DFT results

With HSE06, we obtain for CsRb₂AuF₄ in No. 44 an average volume per atom of 22.9 Å³ per atom.